[r2SCAN] body-centered cubic Sr: lattice parameter a = 4.817 Å [experiment: a = 4.85 Å (γ, cI2)]
[RPBE//rev-vdW-DF2] reaction of adsorbed cyclo[CH(O)CH2CH2CHCHCH] with adsorbed O to adsorbed cyclo[CCHCH(O)CH2CH2CH] and OH on Ru(0001): activation barrier with respect to the separately adsorbed reactants = 1.68 eV
[TASK] interstitial H near SiO2-covered polar faces of GaN, N-face (000-1) GaN against SiO2, interface 2, 2.2 Å into the GaN, neighbours 1 N (charge +1) or 3 Ga (charge -1) (remark: one site in one model; one charge is only metastable; the same calculation in HSE06 missed its lab check): thermodynamic charge transition level ε(+1/0) referenced to the GaN valence band maximum = 4.11 eV
[HSE06] oxygen vacancy in TiN(001)/a-HfO2/TiN(001) stack with 5.2 extra O atoms per nm², in amorphous HfO2, 4.2 Å from the outermost electrode layer at interface 2, site with 4 Hf nearest neighbours, areal density 8.6×10¹³ cm⁻² (remark: one site in one model; the defect moves or rebonds away from this site; includes another atom's leaving its site; HSE06 and r2SCAN ended in different structures): number of electrons the electrode gains from the defect, from Bader analysis = 0.64, nearest Hf-Hf distance spanning the vacancy = 3.29 Å
[RPBE at r2SCAN's lattice] hexagonal La2O3, H_i, charge state +1, Cs symmetry (remark: the structure may be metastable in r2SCAN): H-O bond distance at the defect site = 0.982 Å, H···O distance from the defect H atom to the nearest acceptor it points toward = 1.965 Å
[transition-state theory on r2SCAN+rVV10] otherwise unpassivated Si(001)-(2×1) with Ge in the topmost layer, reaction SnH2* → Sn* + H2(g) (elimination from an adsorbed fragment; the group's H leaves with one of its own H atoms) bridging the two atoms of one dimer (Ge and Ge), in-plane supercell area 2.36 nm² (remark: not checked against measurements; the surface rearranged as it relaxed): lg(k/s⁻¹), path start → TS, at 400 °C = 6.9, lg(k/s⁻¹), path start → TS, at 600 °C = 8.3, lg(k/s⁻¹), path start → TS, at 800 °C = 9.2, lg(k/s⁻¹), path start → TS, at 1000 °C = 9.8
[HSE06-D3//r2SCAN+rVV10] EtOH adsorbed on α-quartz SiO2(0001) with 9.7 geminal silanols per nm², coverage 0.70 per nm², intact (remark: the same calculation in r2SCAN+rVV10 missed its lab check): adsorption energy, negative when adsorption is favourable = -0.68 eV
[PBEsol + dilute-defect thermodynamics] NiAl [Pm-3m], Ni_Al (remark: not checked against measurements): low-temperature effective formation energy at exact stoichiometry = 0.66 eV
[rev-vdW-DF2] SiH3(ads) → SiH2(ads) + H(ads) on Si-terminated CoSi2(111) (remark: this method missed its lab check): transition-state energy relative to the adsorbed reactant = 0.27 eV
[r2SCAN+rVV10 on rescaled rev-vdW-DF2 geometries] one tungsten atom incorporated on the molybdenum sublattice of tetragonal MoSi2 at 1.1 Å below the silicon-terminated (112) face (remark: the same calculation in rev-vdW-DF2 missed its lab check on pure metals): E_sub (W replacing Mo, solid W and Mo as references) = 0.51 eV, solute segregation energy (zero at the corresponding site 5.0 Å deep, negative where this site is more stable) = 0.02 eV
[ωB97M-V//r2SCAN+rVV10] amorphous HfO2 (6.7 OH/nm²), etch step *Hf + *OH + HF(g) + H2O(g) → *Hf-F + H2O(g) + H2O(g) (HF turning OH into H2O, with H2O as the proton's relay), 1.19 nm² slab cell (remark: not checked against measurements; one patch of a glass that a learned potential made; the barrier may be largely the molecule's release from another site): activation energy E_a, referenced to the adsorbed state = 0.49 eV, TS energy relative to separated reactants = -1.11 eV, barrier for the reverse step, starting from the adsorbed products = 0.58 eV
[PBEsol] bare Cu(111), band of the antisymmetric C-H stretch of CH3 bonded to C (the higher in wavenumber of 2 such; one mode per cell) at the reacting site after the step EtSH → SEt* + H* (EtSH dissociates at a bond to H), 0.9 nm² cell (remark: the product may have lower forms): average length of the stretching bonds = 1.103 Å